Relaxed structures from a DFT study of As on Si's site at the C core of the Lomer edge dislocation in SiC (F-43m)

They can include metastable forms and reference structures, such as a clean host or a free molecule. Learned potentials proposed many of the starting structures, and made any amorphous part.

The defect in the dipole's cell (AsC280Si279, net moment 1 μB), relaxed in r2SCAN:
560
Lattice="15.3561 -15.482 -1.5404 15.3562 15.482 1.5401 0 0 12.3218" pbc="T T T"
Si 15.317 -13.817 0.002
C 16.968 -12.724 0.001
C 13.918 -12.65 0.001
Si 15.749 -9.394 0.002
Si 18.828 -9.443 0.001
Si 12.739 -9.314 0.002
Si 9.728 -9.202 0.001
C 20.431 -8.356 0.001
C 14.277 -8.262 0.001
C 17.314 -8.304 0.001
C 8.186 -8.193 0.001
C 11.27 -8.205 0.001
Si 6.648 -5.159 0
Si 9.726 -5.158 0
Si 12.736 -5.069 0
Si 15.733 -4.987 0.001
Si 18.82 -4.951 0.001
Si 21.959 -4.891 0.002
Si 25.116 -4.89 0.001
C 8.187 -4.175 0
C 5.177 -4.057 0.001
C 11.197 -4.057 0
C 14.166 -3.905 0
C 17.217 -3.86 0
C 20.339 -3.793 0.001
C 26.746 -3.794 0.003
C 23.54 -3.698 0.002
Si 7.038 -1.037 0.001
Si 9.338 -1.037 0
Si 4.177 -0.676 0.001
Si 12.201 -0.676 0
Si 1.127 -0.583 0.002
Si 15.252 -0.583 0
Si 18.355 -0.518 0.001
Si 28.738 -0.516 0.004
Si 21.546 -0.369 0.004
Si 25.544 -0.355 0.029
C 15.067 -14.904 1.541
Si 14.076 -11.56 1.541
Si 17.124 -11.63 1.541
C 18.759 -10.561 1.541
C 15.665 -10.488 1.541
C 12.678 -10.372 1.541
Si 8.186 -7.18 1.541
Si 11.272 -7.183 1.541
Si 14.288 -7.192 1.541
Si 17.326 -7.191 1.541
Si 20.433 -7.205 1.541
Si 23.542 -7.21 1.541
C 6.639 -6.174 1.541
C 9.733 -6.174 1.541
C 12.778 -6.116 1.541
C 15.789 -6.081 1.541
C 18.867 -6.076 1.541
C 21.987 -6.04 1.542
Si 8.188 -3.172 1.541
Si 5.25 -3.014 1.541
Si 11.126 -3.014 1.54
Si 14.043 -2.82 1.541
Si 17.097 -2.757 1.541
Si 20.253 -2.667 1.541
Si 26.834 -2.668 1.543
Si 23.534 -2.538 1.543
C 6.771 -2.047 1.541
C 9.604 -2.047 1.541
C 3.928 -1.757 1.541
C 12.447 -1.758 1.54
C 15.468 -1.671 1.541
C 18.563 -1.613 1.541
C 28.527 -1.611 1.541
C 21.773 -1.482 1.541
C 25.316 -1.482 1.543
Si 6.235 1.436 1.541
Si 10.144 1.434 1.54
Si 3.049 1.599 1.541
Si 13.329 1.598 1.54
Si 16.416 1.662 1.541
Si 19.435 1.758 1.541
Si 27.653 1.765 1.546
Si 22.252 2.086 1.543
Si 24.833 2.091 1.546
C 8.185 2.408 1.54
C 4.778 2.655 1.541
C 11.597 2.655 1.54
C 14.764 2.757 1.54
C 17.815 2.829 1.54
C 20.7 3.048 1.54
C 26.387 3.051 1.541
C 23.542 3.323 1.54
Si 6.622 5.942 1.541
Si 9.752 5.941 1.54
Si 12.901 6.037 1.54
Si 15.981 6.083 1.54
Si 18.991 6.163 1.541
Si 21.999 6.278 1.541
C 8.187 7.108 1.541
C 11.298 7.127 1.54
C 14.416 7.177 1.54
C 17.453 7.218 1.54
C 20.458 7.276 1.541
Si 18.995 10.411 1.541
Si 12.911 10.526 1.543
Si 15.999 10.491 1.541
C 14.514 11.622 1.541
C 17.565 11.577 1.541
Si 15.317 -13.818 3.08
C 13.917 -12.65 3.081
C 16.968 -12.724 3.081
Si 15.749 -9.394 3.081
Si 18.828 -9.443 3.081
Si 12.739 -9.314 3.08
Si 9.728 -9.202 3.08
C 20.431 -8.356 3.081
C 14.277 -8.262 3.081
C 17.314 -8.304 3.081
C 8.186 -8.193 3.081
C 11.27 -8.205 3.081
Si 6.648 -5.159 3.081
Si 9.726 -5.158 3.081
Si 12.736 -5.069 3.081
Si 15.734 -4.987 3.081
Si 18.821 -4.95 3.081
Si 21.963 -4.886 3.081
Si 25.118 -4.886 3.081
C 8.187 -4.175 3.081
C 5.177 -4.057 3.081
C 11.197 -4.057 3.081
C 14.166 -3.905 3.081
C 17.217 -3.86 3.081
C 20.34 -3.793 3.081
C 26.747 -3.792 3.081
C 23.542 -3.695 3.081
Si 7.038 -1.037 3.081
Si 9.338 -1.037 3.081
Si 4.177 -0.676 3.081
Si 12.201 -0.676 3.081
Si 1.126 -0.582 3.081
Si 15.252 -0.583 3.081
Si 18.355 -0.518 3.081
Si 28.735 -0.516 3.081
Si 21.548 -0.368 3.081
Si 25.538 -0.366 3.081
C 5.895 0.377 3.081
C 10.481 0.377 3.08
C 2.797 0.516 3.082
C 13.579 0.515 3.08
C 16.666 0.576 3.08
C 19.762 0.673 3.08
C 27.329 0.675 3.081
C 22.724 1.067 3.081
C 24.362 1.068 3.081
Si 8.187 3.576 3.081
Si 4.907 3.761 3.081
Si 11.468 3.761 3.08
Si 14.607 3.849 3.08
Si 17.655 3.917 3.08
Si 20.606 4.1 3.081
Si 26.479 4.106 3.081
Si 23.541 4.291 3.081
C 6.595 4.781 3.081
C 9.777 4.78 3.08
C 12.971 4.921 3.08
C 16.066 4.992 3.08
C 19.052 5.108 3.081
C 22.011 5.27 3.081
C 25.073 5.271 3.081
Si 11.294 8.276 3.081
Si 14.405 8.287 3.081
Si 17.442 8.286 3.081
Si 20.456 8.297 3.081
C 9.741 9.444 3.081
C 12.862 9.405 3.081
C 15.942 9.4 3.081
C 18.951 9.365 3.081
Si 14.636 12.723 3.082
Si 17.69 12.661 3.081
C 16.265 13.813 3.081
C 15.066 -14.905 4.622
Si 14.078 -11.558 4.617
Si 17.125 -11.63 4.621
C 18.759 -10.562 4.622
C 15.666 -10.487 4.621
C 12.679 -10.371 4.621
Si 8.186 -7.18 4.621
Si 11.272 -7.183 4.621
Si 14.288 -7.192 4.621
Si 17.326 -7.191 4.621
Si 20.433 -7.206 4.621
Si 23.542 -7.21 4.621
C 6.639 -6.175 4.621
C 9.734 -6.175 4.621
C 12.778 -6.117 4.621
C 15.789 -6.082 4.621
C 18.867 -6.076 4.621
C 21.986 -6.04 4.62
Si 8.188 -3.172 4.621
Si 5.25 -3.014 4.621
Si 11.126 -3.014 4.621
Si 14.043 -2.819 4.621
Si 17.097 -2.757 4.621
Si 20.253 -2.667 4.621
Si 26.834 -2.668 4.618
Si 23.534 -2.538 4.619
C 6.771 -2.047 4.621
C 9.604 -2.047 4.621
C 3.928 -1.757 4.621
C 12.447 -1.758 4.621
C 15.468 -1.671 4.621
C 18.563 -1.613 4.621
C 28.527 -1.611 4.621
C 21.773 -1.482 4.621
C 25.315 -1.483 4.619
Si 6.235 1.436 4.621
Si 10.144 1.435 4.621
Si 3.049 1.599 4.621
Si 13.329 1.598 4.62
Si 16.416 1.662 4.621
Si 19.435 1.758 4.62
Si 27.653 1.764 4.616
Si 22.252 2.086 4.619
Si 24.832 2.091 4.615
C 8.185 2.408 4.621
C 4.778 2.655 4.622
C 11.597 2.655 4.62
C 14.764 2.757 4.62
C 17.815 2.829 4.62
C 20.7 3.048 4.621
C 26.387 3.05 4.62
C 23.542 3.323 4.621
Si 6.622 5.942 4.621
Si 9.752 5.941 4.621
Si 12.901 6.037 4.621
Si 15.981 6.083 4.621
Si 18.991 6.163 4.621
Si 21.999 6.278 4.62
C 8.187 7.108 4.621
C 11.298 7.127 4.621
C 14.416 7.177 4.621
C 17.453 7.218 4.621
C 20.458 7.276 4.621
Si 18.995 10.412 4.621
Si 12.909 10.529 4.621
Si 15.998 10.492 4.621
C 14.514 11.622 4.621
C 17.565 11.577 4.621
Si 25.543 -0.355 6.133
Si 15.32 -13.817 6.159
C 16.968 -12.724 6.162
C 13.922 -12.647 6.16
Si 15.749 -9.394 6.161
Si 18.828 -9.443 6.161
Si 12.739 -9.314 6.161
Si 9.728 -9.202 6.161
C 20.431 -8.356 6.161
C 14.277 -8.263 6.162
C 17.314 -8.305 6.162
C 8.186 -8.193 6.161
C 11.27 -8.206 6.161
Si 6.648 -5.159 6.161
Si 9.726 -5.158 6.161
Si 12.736 -5.069 6.161
Si 15.733 -4.987 6.161
Si 18.82 -4.951 6.161
Si 21.959 -4.891 6.16
Si 25.116 -4.89 6.161
C 8.187 -4.175 6.161
C 5.177 -4.057 6.162
C 11.197 -4.057 6.161
C 14.166 -3.906 6.161
C 17.216 -3.86 6.161
C 20.339 -3.793 6.161
C 26.746 -3.795 6.158
C 23.539 -3.698 6.159
Si 7.038 -1.037 6.161
Si 9.338 -1.037 6.161
Si 4.177 -0.676 6.161
Si 12.201 -0.676 6.161
Si 1.126 -0.583 6.161
Si 15.252 -0.583 6.161
Si 18.355 -0.518 6.16
Si 28.737 -0.517 6.158
Si 21.546 -0.369 6.158
C 5.895 0.377 6.162
C 10.481 0.377 6.161
C 2.797 0.516 6.162
C 13.579 0.515 6.161
C 16.667 0.576 6.161
C 19.763 0.672 6.161
C 27.329 0.675 6.16
C 22.725 1.067 6.16
C 24.362 1.068 6.161
Si 8.187 3.576 6.161
Si 4.907 3.761 6.162
Si 11.468 3.76 6.161
Si 14.607 3.849 6.161
Si 17.655 3.916 6.161
Si 20.606 4.1 6.161
Si 26.48 4.109 6.156
Si 23.54 4.294 6.158
C 6.595 4.781 6.162
C 9.777 4.78 6.161
C 12.971 4.921 6.161
C 16.066 4.992 6.161
C 19.052 5.107 6.162
C 22.01 5.271 6.161
C 25.072 5.272 6.161
Si 11.294 8.276 6.161
Si 14.405 8.287 6.161
Si 17.442 8.286 6.161
Si 20.456 8.297 6.161
C 9.741 9.444 6.161
C 12.862 9.405 6.16
C 15.941 9.4 6.161
C 18.951 9.365 6.161
Si 14.636 12.723 6.16
Si 17.69 12.661 6.161
C 16.265 13.813 6.162
C 15.07 -14.903 7.702
Si 14.078 -11.558 7.702
Si 17.125 -11.63 7.702
C 18.759 -10.562 7.702
C 15.665 -10.488 7.702
C 12.679 -10.372 7.702
Si 8.186 -7.18 7.702
Si 11.272 -7.183 7.702
Si 14.288 -7.193 7.702
Si 17.325 -7.192 7.702
Si 20.432 -7.206 7.701
Si 23.541 -7.211 7.701
C 6.639 -6.175 7.702
C 9.734 -6.175 7.702
C 12.778 -6.117 7.702
C 15.788 -6.082 7.702
C 18.867 -6.077 7.702
C 21.985 -6.041 7.701
Si 8.188 -3.172 7.702
Si 5.25 -3.014 7.702
Si 11.126 -3.014 7.701
Si 14.043 -2.82 7.702
Si 17.096 -2.758 7.702
Si 20.247 -2.67 7.701
Si 26.853 -2.688 7.695
Si 23.501 -2.557 7.698
C 6.771 -2.047 7.702
C 9.604 -2.047 7.702
C 3.928 -1.757 7.702
C 12.447 -1.758 7.701
C 15.468 -1.671 7.701
C 18.562 -1.613 7.701
C 28.526 -1.611 7.702
C 21.771 -1.484 7.701
C 25.309 -1.508 7.66
Si 6.235 1.436 7.702
Si 10.145 1.434 7.701
Si 3.05 1.599 7.701
Si 13.329 1.598 7.701
Si 16.417 1.661 7.701
Si 19.435 1.757 7.7
Si 27.663 1.78 7.678
Si 22.251 2.085 7.696
Si 24.834 2.109 7.675
C 8.185 2.408 7.701
C 4.778 2.655 7.702
C 11.597 2.655 7.701
C 14.764 2.757 7.701
C 17.816 2.829 7.701
C 20.701 3.047 7.702
C 26.389 3.054 7.7
C 23.539 3.326 7.702
Si 6.621 5.942 7.702
Si 9.752 5.941 7.701
Si 12.901 6.037 7.701
Si 15.982 6.083 7.701
Si 18.991 6.163 7.701
Si 21.999 6.278 7.701
C 8.187 7.108 7.701
C 11.298 7.127 7.701
C 14.416 7.177 7.701
C 17.453 7.218 7.701
C 20.458 7.276 7.702
Si 18.995 10.411 7.702
Si 12.911 10.526 7.699
Si 15.999 10.491 7.701
C 14.514 11.622 7.701
C 17.565 11.577 7.702
Si 15.32 -13.817 9.245
C 16.968 -12.724 9.242
C 13.922 -12.647 9.244
Si 15.749 -9.394 9.243
Si 18.828 -9.443 9.242
Si 12.739 -9.314 9.243
Si 9.728 -9.202 9.242
C 20.431 -8.356 9.242
C 14.277 -8.263 9.242
C 17.314 -8.305 9.242
C 8.186 -8.193 9.242
C 11.27 -8.206 9.242
Si 6.648 -5.159 9.242
Si 9.726 -5.158 9.242
Si 12.736 -5.069 9.242
Si 15.733 -4.988 9.242
Si 18.819 -4.952 9.242
Si 21.956 -4.894 9.242
Si 25.115 -4.891 9.242
C 8.187 -4.175 9.242
C 5.177 -4.057 9.242
C 11.197 -4.057 9.242
C 14.165 -3.906 9.242
C 17.216 -3.86 9.242
C 20.338 -3.794 9.242
C 26.746 -3.792 9.242
C 23.536 -3.698 9.242
Si 7.038 -1.037 9.242
Si 9.339 -1.037 9.242
Si 4.178 -0.676 9.242
Si 12.201 -0.676 9.242
Si 1.13 -0.584 9.242
Si 15.253 -0.583 9.242
Si 18.356 -0.519 9.242
Si 28.764 -0.529 9.242
Si 21.544 -0.372 9.242
As 25.546 -0.378 9.242
C 5.895 0.377 9.242
C 10.481 0.377 9.241
C 2.798 0.516 9.242
C 13.58 0.515 9.241
C 16.668 0.575 9.241
C 19.765 0.671 9.241
C 27.388 0.705 9.243
C 22.728 1.065 9.242
C 24.348 1.111 9.241
Si 8.187 3.576 9.242
Si 4.907 3.761 9.242
Si 11.468 3.76 9.241
Si 14.607 3.849 9.241
Si 17.655 3.916 9.241
Si 20.606 4.1 9.242
Si 26.48 4.109 9.242
Si 23.54 4.295 9.242
C 6.595 4.781 9.242
C 9.777 4.78 9.241
C 12.971 4.92 9.241
C 16.066 4.992 9.241
C 19.053 5.107 9.242
C 22.01 5.271 9.242
C 25.073 5.271 9.242
Si 11.294 8.275 9.241
Si 14.405 8.287 9.241
Si 17.442 8.286 9.241
Si 20.456 8.297 9.242
C 9.74 9.444 9.242
C 12.862 9.405 9.241
C 15.942 9.4 9.241
C 18.951 9.365 9.242
Si 14.639 12.72 9.241
Si 17.69 12.661 9.241
C 16.265 13.813 9.242
C 15.066 -14.904 10.783
Si 14.079 -11.557 10.787
Si 17.125 -11.63 10.783
C 18.759 -10.561 10.783
C 15.666 -10.487 10.783
C 12.679 -10.371 10.783
Si 8.186 -7.18 10.782
Si 11.272 -7.183 10.782
Si 14.288 -7.193 10.782
Si 17.325 -7.192 10.783
Si 20.432 -7.206 10.783
Si 23.541 -7.211 10.782
C 6.639 -6.175 10.782
C 9.734 -6.175 10.782
C 12.778 -6.117 10.782
C 15.788 -6.082 10.782
C 18.867 -6.077 10.782
C 21.986 -6.041 10.783
Si 8.188 -3.172 10.782
Si 5.25 -3.015 10.782
Si 11.126 -3.014 10.782
Si 14.043 -2.82 10.782
Si 17.096 -2.758 10.782
Si 20.247 -2.669 10.783
Si 26.853 -2.688 10.789
Si 23.501 -2.557 10.786
C 6.771 -2.047 10.782
C 9.604 -2.047 10.782
C 3.928 -1.757 10.782
C 12.447 -1.758 10.782
C 15.468 -1.671 10.782
C 18.562 -1.613 10.782
C 28.527 -1.611 10.782
C 21.771 -1.484 10.783
C 25.309 -1.508 10.824
Si 6.235 1.436 10.782
Si 10.145 1.434 10.782
Si 3.05 1.599 10.783
Si 13.329 1.598 10.782
Si 16.417 1.661 10.782
Si 19.435 1.757 10.782
Si 27.664 1.781 10.807
Si 22.251 2.085 10.788
Si 24.834 2.109 10.808
C 8.185 2.408 10.782
C 4.778 2.655 10.783
C 11.597 2.655 10.781
C 14.764 2.757 10.781
C 17.816 2.829 10.781
C 20.701 3.047 10.781
C 26.389 3.054 10.784
C 23.539 3.326 10.782
Si 6.621 5.942 10.782
Si 9.752 5.941 10.782
Si 12.902 6.036 10.782
Si 15.982 6.083 10.782
Si 18.991 6.163 10.782
Si 21.999 6.278 10.782
C 8.186 7.108 10.782
C 11.298 7.127 10.782
C 14.416 7.177 10.782
C 17.453 7.218 10.782
C 20.458 7.276 10.782
Si 18.995 10.411 10.782
Si 12.912 10.525 10.782
Si 15.999 10.491 10.782
C 14.515 11.622 10.782
C 17.565 11.577 10.782
C 5.895 0.377 12.323
C 10.481 0.377 12.322
C 2.797 0.516 12.323
C 13.579 0.515 12.322
C 16.667 0.576 12.322
C 19.762 0.672 12.322
C 27.329 0.676 12.325
C 22.725 1.067 12.323
C 24.362 1.069 12.322
Si 8.187 3.576 12.322
Si 4.907 3.761 12.323
Si 11.468 3.76 12.322
Si 14.607 3.849 12.322
Si 17.655 3.916 12.322
Si 20.606 4.1 12.323
Si 26.48 4.11 12.328
Si 23.54 4.294 12.325
C 6.595 4.781 12.323
C 9.777 4.78 12.322
C 12.971 4.921 12.322
C 16.066 4.992 12.322
C 19.052 5.107 12.322
C 22.01 5.271 12.322
C 25.072 5.272 12.322
Si 11.294 8.275 12.322
Si 14.405 8.287 12.322
Si 17.442 8.286 12.322
Si 20.456 8.297 12.322
C 9.74 9.444 12.322
C 12.862 9.405 12.322
C 15.942 9.4 12.322
C 18.951 9.365 12.322
Si 14.639 12.72 12.324
Si 17.691 12.661 12.323
C 16.265 13.813 12.323
